Q: What does HSE06 give for SrCaMg4As2P2 (space group Cmmm) (remark: doubtful: the cell and its end members may not have kept one structure)?
A: The excess enthalpy over a mechanical mixture of Cmmm SrMg2AsP and Cmmm CaMg2AsP is 1.549 meV per atom.